Computed values

hybrid DFT (HSE06) gives the (W_In–V_Ga) defect complex in indium gallium zinc oxide InGaZnO4 (P2/m, monoclinic) (Ga and Zn ordered in rows, charge +1, spin 1/2, on the In site with 6 O at a mean 2.19 Å, about C1 symmetry, nucleus: W with 7 O at 1.79 to 2.41 Å, part of the defect, 4.52 Å from the atom with the most spin) (remark: not fully relaxed) a net spin on the atom (in its Voronoi cell) of 0.000 electrons.

r2SCAN ΔSCF on r2SCAN+rVV10 geometries gives a surface Ti atom (bonded to 5 N, and to C of the adsorbate; level with the adsorbate-free surface's top heavy atom) beside intact adsorbed 1,3-dimethylimidazol-2-ylidene on clean (100) surface of TiN (areal coverage of 0.86 per square nanometer) (remark: its lab check passed, but had no case like this) an initial-state part of the Ti 2p3/2 shift (relative to the substrate's own line) of 0.26 eV.

B3LYP-D4/C-PCM gives the first transition state in the aqueous cleavage of the B-O bond of B(OH)2-OSi(OH)3 (a cluster model of borosilicate glass) by acetic acid (3 further explicit waters, etchant at 1 mol/L, associative path; at this point: B-O forms and H transfer) a B-O distance (bond to the leaving group) of 1.440 Å, a magnitude of the imaginary frequency of 656 cm-1, a B-O distance (forming bond) of 1.657 Å and an angle between the forming bond and the bond to the leaving group of 106 degrees.

rev-vdW-DF2 predicts that SiO* on Si-terminated NbSi2(10-12) (remark: this method missed its lab check on binding energies) has a harmonic free energy of adsorption at 10 Pa (200 °C) of -1.52 eV, a harmonic free energy of adsorption at 10 Pa (300 °C) of -1.27 eV and a harmonic free energy of adsorption at 10 Pa (400 °C) of -1.03 eV.

PBE0-D3(BJ)//ωB97X-D3(BJ) predicts that the gas-phase dissociative ionization e⁻ + Ti(NMe2)4 → Ti(NMe2)3 + NMe2⁺ + 2 e⁻ (remark: not checked against measurements; a ground state's spin is unsure; the ion is taken intact, though it has a lower isomer) has a thermochemical threshold energy at 0 K of 11.94 eV.

r2SCAN+rVV10 predicts that a ferroelectric o-phase (Pca21) Hf0.5Zr0.5O2 (001) layer between two grounded Mo (110) contacts (8 cation planes thick, ordered alloy, bcc Mo strained to fit the film, abrupt single-domain model, polarization counted from cubic fluorite, with Al in place of all the outermost cations and 1/2 O removed for each outermost cation at its top interface, polarized toward the top interface, at the interface that the polarization points toward) (remark: not checked against measurements) has an areal density of contacts from the film's O to the electrode's Mo of 10.1 per nm², a shortest length of contacts from the film's O to the electrode's Mo of 2.10 Å, a mean length of contacts from the film's O to the electrode's Mo of 2.18 Å, an areal density of contacts from the film's Al to the electrode's Mo of 17.7 per nm², a shortest length of contacts from the film's Al to the electrode's Mo of 2.67 Å and a mean length of contacts from the film's Al to the electrode's Mo of 2.93 Å.

transition-state theory on rev-vdW-DF2//r2SCAN+rVV10 (no better than guessing on published processes) gives the initial uptake of tetrakis(dimethylamido)molybdenum after the inhibitor acetylacetone (enol) (100 Pa; a full layer wherever it stays) on Mo(110) (bare) against a-Si3N4 terminated by NH2 at 4.3 per nm² and NH at 4.3 per nm² (P_prec = 10 Pa) (remark: this method missed its lab check on sticking probabilities; first steps on ideal surfaces, not a film's selectivity; one patch of a glass that a learned potential made; the reference surface relaxed to a lower form; the slab has a lower form; this approach missed its lab check on selectivity; uptake on Mo(110) may be too high) a log10 of the uptake rate on Mo(110) over that on Si3N4 (150 °C) of -21.2, a log10 of the uptake rate on Mo(110) over that on Si3N4 (250 °C) of -17.6 and a log10 of the uptake rate on Mo(110) over that on Si3N4 (350 °C) of -15.2.

DFT-PBEsol gives m-HfO2 (P21/c) (fully relaxed cell) a mean static permittivity (at fixed strain) of 18.2, a lowest principal static permittivity (at fixed strain) of 14.9, a middle principal static permittivity (at fixed strain) of 18.8 and a highest principal static permittivity (at fixed strain) of 21.0.

rev-vdW-DF2 gives the loss of one F atom from adsorbed AlF2I to the Al/Ir-terminated IrAl(110) surface, leaving AlFI* and F* (remark: this method missed its lab check; a pose with a barely broken bond is lower) an activation barrier from the adsorbed reactant of 1.12 eV.

DFT (r2SCAN) gives an O atom (bonded to 2 In and 1 Zn; 2.48 Å from the defect) at interstitial H (charge -1; as H on metal; nearest metals In at 1.8 Å, Zn at 1.8 Å, In at 3.0 Å, Zn at 3.1 Å and Zn at 3.2 Å) in amorphous 2:1:2 indium-gallium-zinc oxide (remark: such values missed their lab check; a learned potential made the glass; usually not the lowest form at this charge) a quadrupole coupling C_Q of ¹⁷O of 5.67 MHz and a field-gradient asymmetry η of 0.87.

BEEF-vdW on rescaled rev-vdW-DF2 geometries gives B in place of one Al atom 4.9 Å below the Al/Sc-terminated Al3Sc(111) surface (remark: the same calculation in rev-vdW-DF2 missed its lab check on pure metals) a substitution energy (B taken from gaseous BH3 minus 3/2 H2, Al returned to solid Al) of 1.21 eV.

scalar-relativistic CCSD(T) gives a pair of neutral Sr and Y atoms in vacuum (lowest-lying state found, measured from the free-atom dissociation limit) (remark: not checked against measurements) an interaction energy (1.6 Å apart) of 23.75 eV, an interaction energy (1.8 Å apart) of 12.15 eV and an interaction energy (3 Å apart) of 0.334 eV.

DFT (r2SCAN) predicts that N on O's site with added H near the interface of amorphous SiO2 on amorphous InGaZnO4 (model 2) (1.8 Å into the amorphous SiO2 from interface 1) (remark: one site in one model; shallow levels aren't counted) has a stable charge across the gap of amorphous InGaZnO4 of 0.00 e.

transition-state theory on rev-vdW-DF2//r2SCAN+rVV10 predicts that the reaction Ta(NMe2)5 → C10H29N5Ta* + H* (by C-H scission; Ta(NMe2)5 = pentakis(dimethylamido)tantalum) on clean (0001) surface of cobalt (0.84 nm² slab cell, gas phase at 10 Pa) (remark: this method missed its lab check on sticking probabilities; crowded by its periodic images) has a Arrhenius activation energy of the reaction from the adsorbed state (250 °C) of 0.34 eV, a log10 of the rate constant of the reaction from the adsorbed state in s⁻¹ (250 °C) of 9.2, a log10 of the reverse rate constant in s⁻¹ (250 °C) of 7.5 and a log10 of the reaction probability per collision (250 °C) of 0.0.

PBEsol ΔSCF on r2SCAN+rVV10 geometries gives a surface Ta atom (bonded to 5 N, and to C of the adsorbate; 0.6 Å below the adsorbate-free surface's top heavy atom; one of 2 alike) beside intact adsorbed hexafluoroacetylacetone (enol) on distorted cubic TaN(100) without adsorbates (areal coverage of 0.65 per square nanometer) (remark: its lab check passed, but had no case like this; the thin slab distorts; the surface is metastable, as it has a lower form; the slab is probably too thin, so it may be 0.4 eV off; its calibration, in a metal, may not carry over) a core-level Ta 4f7/2 binding energy (from the Fermi level, calibrated to one measured line) of 23.62 eV.

DFT (r2SCAN) predicts that an In atom (bonded to 6 O; 3.64 Å from the defect) at an O vacancy holding one H (charge +1; as H on metal; the missing O was bonded to 3 In and 1 Zn; nearest metals Zn at 1.9 Å, In at 2.1 Å, In at 2.2 Å, In at 2.4 Å and In at 3.6 Å) in amorphous 4:1:1 indium-gallium-zinc oxide (remark: such values missed their lab check, which had only other elements; a learned potential made the glass; the sign means little, as η is near 1) has a quadrupole coupling C_Q of ¹¹⁵In of 115 MHz and a field-gradient asymmetry η of 0.90.

DFT (r2SCAN) gives As on N's site in β-Si3N4 (P63/m) (on the N site with 3 Si neighbours at a mean 1.74 Å, net spin 0 μB at charge 0 and 1 μB at charge -1) (remark: one charge is never the lowest (negative U); from an extrapolated curve; such barriers missed their lab check, and real ones can be far lower) a classical capture barrier from the configuration-coordinate curves (electron capture at charge 0) of 0.21 eV, a Marcus capture barrier (electron capture at charge 0) of 0.23 eV and a Marcus capture barrier (hole capture at charge -1) of 1.21 eV.

PW6B95-D3(BJ)//ωB97X-D3(BJ) predicts that the reactant complex of the gas-phase abstraction Ta((CH3)3CN)(N(CH3)2)3 + H → Ta((CH3)3CN)(CH3NCH2)(N(CH3)2)2 + H2 (doublet) (remark: not checked against measurements) has an enthalpy at 298 K relative to the separated reactants of -42.2 kJ/mol.

transition-state theory on r2SCAN+rVV10 gives tetrakis(tert-butoxo)hafnium adsorbed on a full inhibitor layer of acetylacetone (enol) (bound by Hacac → C5H7O2* + ½ H2; 2.7 per nm²), less one molecule per cell, on clean (111) surface of copper (1.48 nm² surface unit cell) (remark: not checked against measurements; the inhibitors move aside, over an unknown barrier; with estimated vibrations) a Arrhenius activation energy of molecular desorption (250 °C) of 0.94 eV, a log10 of the prefactor of molecular desorption in s⁻¹ (250 °C) of 20.8, a log10 of the rate constant of molecular desorption in s⁻¹ (150 °C) of 9.6 and a log10 of the rate constant of molecular desorption in s⁻¹ (250 °C) of 11.8.

B2GP-PLYP-D3(BJ)//ωB97X-D3(BJ) predicts that gaseous Ir(iPr-amd)(CO) (name: carbonyl(N,N'-diisopropylacetamidinato)iridium) (remark: not checked against measurements) has a vertical ionization energy of 7.00 eV, an adiabatic ionization energy of 6.67 eV, a vertical electron affinity of 0.87 eV, an adiabatic electron affinity of 1.31 eV and an anion vertical detachment energy of 1.98 eV.

ωB97M-V/SMD//B3LYP-D4 predicts that the third transition state in the aqueous cleavage of the B-O bond of BF2-OSi(OH)3 (a cluster model of borosilicate glass) by water (3 further explicit waters, in pure water, associative path; at this point: B-O breaks) has a B-O Wiberg bond order (bond to the leaving group) of 0.19, an intrinsic atomic orbital charge on the central B of 1.09 e and an intrinsic atomic orbital charge on the leaving O of -0.88 e.

rev-vdW-DF2 gives the surface reaction HCl(ads) → Cl(ads) + H(ads) on Si-terminated t-MoSi2(112), t = tetragonal (remark: not checked against measurements) a reaction energy (each species adsorbed separately) of -1.75 eV.

DFT (LDA) gives AlN (wurtzite), In content 33.3% of cation sites ((0001)-oriented film at 0% epitaxial strain, biaxial, one Al32In16N48 special quasirandom structure, uniform switching through the hexagonal layered (h-BN-type) phase) (remark: not checked against measurements) a switching barrier of 513.2 meV per formula unit, an energy of the reversed state relative to the start, with the dopants left in place of -0.2 meV per formula unit and a spontaneous polarization (half the charge switched along c) of 127.8 μC/cm².

rev-vdW-DF2 predicts that the reaction RhCl(PF3)2* + Si* → Rh(PF3)2* + SiCl* on Rh(111) (remark: this method puts whole depositions too far uphill) has a reaction energy (each species adsorbed separately) of -0.12 eV.